Calculated properties

ferroelectric orthorhombic (Pca2_1) HfO2(111) sandwiched between short-circuited Ni(111) electrodes, 6 cation planes thick, fcc Ni strained to fit the film, abrupt single-domain model, P relative to cubic fluorite, planes numbered from the interface P points away from by r²SCAN+rVV10 (remark: not checked against measurements) → mean cation Bader charge in cation plane 1 2.58 e, mean cation Bader charge in cation plane 2 2.66 e, mean cation Bader charge in cation plane 3 2.66 e, mean cation Bader charge in cation plane 4 2.66 e, mean cation Bader charge in cation plane 5 2.65 e, mean cation Bader charge in cation plane 6 2.52 e
a-Al2O3 between two TaN(001) contacts (4.8 extra O/nm²), O atom (bonded to 2 Al at 1.72 to 1.74 Å and 1 La at 2.36 Å; bonded to the added La; 2.8 Å into the amorphous Al2O3 from the electrode's outer plane) at La on Ta's site (0.8 Å outside the electrode's outer plane) in a stack by PBEsol ΔSCF on r²SCAN geometries (remark: atoms' shifts narrowly missed their lab check; one small model of the interface; the stack has a lower, rebuilt form; includes a wider rearrangement of the stack; atoms move off their sites; the shift's zero is unsure by a few tenths of an eV) → core-level O 1s binding-energy shift (relative to the mean line 3 to 5.5 Å from the metal in the amorphous Al2O3 without the defect) -0.74 eV, initial-state part of the O 1s shift (relative to the mean line 3 to 5.5 Å from the metal in the amorphous Al2O3 without the defect) -0.39 eV, final-state (screening) part of the O 1s shift (relative to the mean line 3 to 5.5 Å from the metal in the amorphous Al2O3 without the defect) -0.35 eV
beta-Ga2O3, silicon substituting for oxygen, Wyckoff position 4i, 3-fold coordinated by Ga, average bond length 1.87 Å by DD-RSH-CAM → distance from the Si atom to its nearest neighbour, O (charge +6) 1.73 Å, displacement of the Si atom from the lattice site (charge +6) 2.14 Å
amorphous InGaZnO_x (In/Ga/Zn molar ratio 3/2/1), In atom (bonded to 6 O; 2.79 Å from the defect) at interstitial H (charge +1; as a hydroxyl; nearest metals In at 2.3 Å, In at 2.5 Å, In at 2.6 Å, Zn at 2.7 Å and In at 2.8 Å) by LAK on r²SCAN geometries (remark: such values missed their lab check, which had only other elements; a learned potential made the glass) → quadrupole coupling C_Q of ¹¹⁵In 226 MHz
single Zr adatom at a close-packed step of Mo(110) by transition-state theory on r²SCAN+rVV10 (remark: this method missed its lab check on barriers; the slab's magnetism may be an artefact) → rate per path of hopping along the step's foot (25 °C) 39000 s⁻¹, rate per path of hopping along the step's foot (100 °C) 1.4e+06 s⁻¹, rate per path of hopping along the step's foot (250 °C) 8.7e+07 s⁻¹, rate per path of hopping along the step's foot (400 °C) 8.4e+08 s⁻¹
monoclinic HfO2, lutetium substituting for hafnium, charge 0, spin 1/2, about C1 symmetry, nucleus: Lu with 7 O at 2.14 to 2.33 Å, part of the defect, 2.25 Å from the atom with the most spin by HSE06 (remark: a lower, rearranged state exists; the isotropic part lacks core polarization) → isotropic ¹⁷⁵Lu hyperfine coupling a -32.7 MHz, axial ¹⁷⁵Lu hyperfine coupling b (A∥ = a + 2b) -1.04 MHz
the reaction SiBr3N(CH3)2* → SiBr2N(CH3)2* + Br* on Mo/Si-terminated tetragonal MoSi2(110) by r²SCAN+rVV10//rev-vdW-DF2 (remark: the same calculation in rev-vdW-DF2 missed its lab check; further bonds break past the saddle) → energy of the transition state relative to the gas-phase reactant -2.00 eV
α-Al2O3(0001) after chlorination, bearing 5.1 terminal Cl and 5.1 bridging OH per nm², reaction O-H* + Ti(OiPr)4 → O-Ti(OiPr)3* + iPrOH (first ligand exchange), cell cross-section 1.37 nm² parallel to the surface by transition-state theory on rev-vdW-DF2//r²SCAN+rVV10 (remark: r2SCAN+rVV10 missed its lab check on barriers; a higher saddle may lie on the way; a lower path may exist; the saddle covers only a later part of the step) → log10 of the rate constant of crossing the barrier in s⁻¹ (from an intermediate, 100 °C) -32.2, log10 of the rate constant of crossing the barrier in s⁻¹ (from an intermediate, 200 °C) -22.5, log10 of the rate constant of crossing the barrier in s⁻¹ (from an intermediate, 300 °C) -16.2, log10 of the rate constant of crossing the barrier in s⁻¹ (from an intermediate, 400 °C) -11.8